Computed values

We ran r2SCAN+rVV10 on Re(0001) on Ta-ended TaB2(0001) (aluminium diboride structure) (remark: this method failed its lab check) and found that its interfacial work of separation is 5.84 J m-2, its work of adhesion Wad (at most 2γ_metal) is 5.84 J m-2 and its equilibrium contact angle is 35 °.